Calculations on Au1 Sc1 Sn1 in P-62m, no. 189 with DFT-r2SCAN yield a density of states within about 0.4 eV of the Fermi level of 0.481 states/eV per atom.
Calculations on a neutral As vacancy defect (VAs) in As1 Bi1 O5 Sr1 in P-1, no. 2 (32-atom cell, from the pure elements) with DFT-r2SCAN yield a defect formation energy of 8.20 eV.
With r2SCAN+rVV10, we obtain for Ge2 Nb2 Ni1 in C2/m, no. 12 an energy of formation of -0.49 eV per atom.
With PET-OMat-S (machine-learned potential), we obtain for the (010) surface of Y2SSe2 in Immm (11.2 Å film) a surface energy of 0.35 J/m².
With PET-OMAD-S (machine-learned potential), we obtain for the (11-20) surface of barium nitride hydride (Ba2NH) in P-3m1, no. 164 (3.9 Å film) a surface energy of 0.31 J/m².
Calculations on B1 Ga1 P1 Sb1 in Cm, no. 8 with HISS yield a density of states within about 0.4 eV of the Fermi level of 0.018 states/eV per atom.
Calculations on a Ge substitutional on vanadium (Ge_V) in Cu1 Mg1 O4 V1 in Cmcm, no. 63 (1 in 6) with DFT-r2SCAN yield a calculated widest gap near the Fermi level of 1.212 eV and a calculated gap between filled and empty levels of 0.000 eV.
Calculations on Co1 Fe3 Ni2 Ru1 in Amm2, no. 38 with DFT-PBEsol yield a density of states within about 0.4 eV of the Fermi level of 1.250 states/eV per atom, a spin polarisation near the Fermi level of -21.15 % and a largest spin moment on one atom of 2.653 μB.